DFT results

* ScFe22B6 (Fm-3m, no. 225): DFT (r2SCAN) DOS at EF 0.46 per eV per atom
* La6MgZn5 (Immm): DFT (r2SCAN) DOS at EF 0.99 per eV per atom
* Nb5Mn4Fe (P4/mmm, no. 123): DFT (r2SCAN) DOS at EF 0.51 per eV per atom
* Sr3Ni4Cu2P6 (Immm, no. 71): DFT (r2SCAN) DOS at EF 0.50 per eV per atom